Mg4Cd4Te3SSe4 [P1, no. 1], on the lattice of Mg4Pb4Te3SSe4 by PBEsol → mean electron effective mass 0.09 m_e